DFT results

## TaTi₅C₆ in C2/m, monoclinic
DFT (PBEsol) results
mean distance from the Ta site to its 6 nearest neighbours: 2.177 Å

## TaFeLaKO₆ in F-43m, cubic
DFT (PBEsol) results
mean distance from the Ta site to its 6 nearest neighbours: 1.970 Å